Calculated properties

GeMo₂Si₅V (No. 8), (010) facet, t_film = 6.8 Å by r2SCAN meta-GGA (remark: doubtful: it includes the strain energy of another functional's geometry) => surface energy per unit area 2.07 J m⁻²
NaLaOSe (R3m), (11-20) surface, 6.0 Å film by GGA-PBE => ionization potential (IP) 4.26 eV
ordered Mg₀.₅Cd₀.₅S (No. 123), (110) facet, t_film = 15.9 Å by HSE06@PBE => theoretical band gap E_g 1.14 eV
Co₂Pd (No. 71), (100) facet, t_film = 5.2 Å by vdW-DF (remark: doubtful: it includes the strain energy of another functional's geometry) => surface energy per unit area 1.90 J m⁻²
CoO₂Pd delafossite, (11-20) facet, t_film = 7.0 Å by GGA-PBEsol => N(E) within ~0.2 eV of E_F 0.586 states/eV per atom
AsO₁₀PSb₂ (No. 5) by GGA-PBE => mean separation ⟨d⟩ between phosphorus and its 4 closest neighbors 1.566 Å, mean separation ⟨d⟩ between arsenic and its 4 closest neighbors 1.716 Å
O₃ZnZr (No. 161), (11-20) facet, t_film = 5.3 Å by DFT-LDA (remark: doubtful: it includes the strain energy of another functional's geometry) => surface energy per unit area 1.67 J m⁻²
Cu₂O₆WZr (No. 148), (11-20) facet, t_film = 5.2 Å by GGA-PBEsol => electron affinity (EA) 3.96 eV
TaVO5 (P21/m), (010) surface, 9.3 Å film by r2SCAN meta-GGA => electron affinity (EA) 5.16 eV
HfIn₂MgO₁₂Sc₄ (No. 5) by HSE06 hybrid DFT => theoretical band gap E_g 4.21 eV
CdHg3I5Br3 (Pmm2) by HSE06@PBE => theoretical band gap E_g 2.05 eV
ordered P₂S₁.₅Se₁.₅ (No. 8) by PBE+D3(BJ) => lattice parameter a 12.80 Å, unit cell dimension b 3.479 Å, cell parameter along the c axis 8.919 Å
CdCl₈HgZn₂, 2D slab by PBE+D4+U => electron affinity (EA) 4.86 eV
AgIrSi₂ (No. 31), cobalt at the iridium position (Co_Ir), Co doping level: 12.5% by GGA-PBEsol => N(E) within ~0.4 eV of E_F 0.358 states/eV per atom
TiSnS2Se2 (Pm), sheet, 1 layer by PET-OMAD-S (machine-learned potential) (remark: doubtful: it includes the strain energy of another functional's geometry) => enthalpy of formation -0.75 eV per atom
Ge₂PbSi (No. 122) by r2SCAN meta-GGA => enthalpy of formation 0.15 eV per atom
MgS₃Zn₂ (No. 156), (11-20) facet, t_film = 3.9 Å by HSE06 hybrid DFT => electron affinity (EA) 2.81 eV
BiSbSTe2 (C2/m) by PET-OMat-S+D3(BJ) (machine-learned potential) => Voigt–Reuss–Hill shear modulus 19.05 GPa, polycrystalline Young's modulus (Hill) 48.48 GPa
ordered Zr₀.₅Ti₀.₅Si₂ (No. 22), neutral silicon vacancy (V_Si) (next to 9 Si, 2 Ti and 3 Zr), relative to the pure elements, supercell of 36 atoms by r2SCAN meta-GGA => defect formation energy 2.26 eV
SbTeTh (No. 129), yttrium at the thorium position (Y_Th), 1 out of 8 by r2SCAN+D3(BJ)-ATM (remark: doubtful: it includes the strain energy of another functional's geometry) => substitution energy -0.51 eV
MgS₂Se₂Zn₃ (No. 156), (11-20) facet, t_film = 6.0 Å by GGA-PBE => electron affinity (EA) 3.55 eV
N₃NbTa₅ (No. 8) by GGA-PBEsol => N(E) within ~0.4 eV of E_F 0.372 states/eV per atom
Rb5H4Cl (I4/mmm), (001) surface, 12.4 Å film by PBE+D3(BJ) => electron affinity (EA) 0.78 eV
Li₂NbO₆Ta (No. 38) by GGA-PBEsol => average volume per atom 13.9 A^3/atom